Simulation summary

According to r2SCAN+rVV10, the reaction Si-H* + AlMe3 → Si-AlMe2* + CH4 (ligand exchange on a hydrogen-ended surface) on 4H-SiC(0001) fully terminated by H on the top-layer Si atoms, one per atom (calculated in a cell of 0.98 square nanometers) (remark: on the hexagonally stacked one of this polytype's two terraces) has a new Al-Si bond length in the product of 2.53 Å.

According to r2SCAN+rVV10, the reaction Si-H* + AlMe3 → Si-AlMe2* + CH4 (ligand exchange on a hydrogen-ended surface) on Si(110):H (one H per top-layer Si) (calculated in a cell of 1.25 square nanometers) has a new Al-Si bond length in the product of 2.47 Å.